DFT results

According to r2SCAN+rVV10, one W atom on free-standing monolayer 1H-MoSe2 with two Se vacancies, one in each face and as close as they can be (at the transition state for passing through) has an absolute out-of-plane displacement from the sheet mid-plane of 0.00 Å, a Bader charge of W of 0.17 e, a Hirshfeld spin population of W, N↑ − N↓ of 0.00 μ_B, a total magnetisation of 0 μ_B, a shortest tungsten–molybdenum distance of 2.25 Å and an E_def(sheet) of 3.34 eV.